formula  space group  system  method  remark  electron work function [eV]  measured
CoNiSi2 (0 1 0)  Pmn2_1  5.1-Å-thick slab  WC  -  4.9  -
TaSnSe4  P2/m  sheet, 3 layers  r²SCAN  -  5.4  -
C49 Si2Ti (0 0 1)  Cmcm  5.3-Å-thick slab  r2SCAN+rVV10  -  4.6  Si2Ti (Fddd): work function = 3.95 eV
CuS2Sn  P4mm  free-standing 2D crystal, 1 monolayer  rev-vdW-DF2  doubtful  4.7  -
B33 NiZr (0 0 1)  -  10.2-Å-thick slab  LDA  -  4.2  -
Fe2LaP2 (1 0 1)  I4/mmm  10.7-Å-thick slab  PBE  doubtful  4.5  -
SnGe  P63/mmc  (11-20) surface, 8.2 Å film  r²SCAN  -  4.5  -
GeNiPd (1 0 0)  P4/nmm  9.0-Å-thick slab  PBEsol  -  4.7  -